Simulation summary

We ran r2SCAN meta-GGA on vanadium diboride (VB₂) (space group R-3m) and found that its G-modulus is 242 GPa and its elastic modulus (E) is 561 GPa. Experiment gives VB2 (P6/mmm) a Young's modulus of 510 GPa.
We ran r2SCAN meta-GGA on Pt₂Ni₄W₃ (space group C2/m) and found that its bulk modulus B is 288 GPa.